Simulation summary

| Formula | Symmetry | System | experimental value | Method | Remark | Result |
|---|---|---|---|---|---|---|
| MoSi<sub>2</sub> | I4/mmm, tetragonal | (103) face, axes: 3.2 × 3.2 × 7.9 Å | MoSi2 (I4/mmm): work function 4.73 eV | RPBE//rev-vdW-DF2 | not checked against measurements | work function 4.44 eV |
| CH<sub>3</sub>C(CH<sub>3</sub>)N on Mo(111) | - | - | - | rev-vdW-DF2 | - | net Bader charge on the adsorbate -1.13 e; work function change on adsorption (one adsorbate per 1.2 nm²) -0.33 eV; highest harmonic wavenumber of the adsorbate 3003 cm-1 |
| α-cristobalite SiO<sub>2</sub>(101) slab with single (Q3) silanols at a coverage of 4.9 nm⁻² | - | O atom (in C3H11HfO6Ti; bonded to C, Ti and Hf) of the adsorbed product of the step Hf-O-H* + Ti(OMe)4 → Hf-O-Ti(OMe)3* + MeOH (earlier: HfCl4 binds at O-H and loses Cl as HCl, then H2O replaces the grafted group's Cl with OH, releasing HCl (three times)), surface coverage 0.61 nm⁻² | - | r2SCAN on r2SCAN+rVV10 geometries | the product may have lower forms | Bader charge of O (ground state) -1.22 e; Bader charge of O (with the core hole, counting its charge) -0.73 e; adsorbate's gain of Bader electrons with the core hole (which overstates the charge transfer) 0.12 |
| elementary step AlBrCl3* → AlCl3* + Br* on the Al-terminated (110) surface of γ-TiAl | - | - | - | rev-vdW-DF2 | this method missed its lab check | activation barrier from the adsorbed reactant 0.86 eV |
| gaseous RhMeCl2⁺ | - | doublet, cation of: dichloro(methyl)rhodium | - | ωB97X-D3(BJ) | a ground state's spin is unsure | Rh-C distance 1.993 Å; shortest Rh-Cl distance (center to ligand) 2.103 Å; longest Rh-Cl distance (center to ligand) 2.123 Å; C-Rh-Cl angle 99 degrees; Cl-Rh-Cl angle 103 degrees |
| the gas-phase dissociative ionization e⁻ + Zr(SH)2 → Zr(SH) + SH⁺ + 2 e⁻ | - | - | - | PBE0-D3(BJ)//ωB97X-D3(BJ) | not checked against measurements; a ground state's spin is unsure | thermochemical threshold energy at 0 K 14.39 eV |
| O at an interstitial site in low-density amorphous InGaZnO<sub>4</sub>, ρ = 4.75 g cm⁻³ | - | at a site where it rests at charge 0 as a peroxide ion, with O bonded to Ga at 1.90 Å, Ga at 1.95 Å, and O bonded to Zn at 2.07 Å, In at 2.33 Å, Fermi level at the conduction band minimum, against ½O2 | - | HISS | a learned potential made the glass; not checked against measurements, and a related check on crystals missed; one site in one model | formation energy (charge 0) 0.96 eV; formation energy (charge -2) -1.92 eV |
| WOCl<sub>4</sub> on Ru(0001) bearing a (2×2) quarter layer of O at hcp sites | - | non-dissociative adsorption, θ = 0.99 nm⁻² | - | r2SCAN+rVV10 | not checked against measurements; at best metastable, as a reacted form is lower in r2SCAN+rVV10 | adsorption energy (negative if bound) -3.07 eV |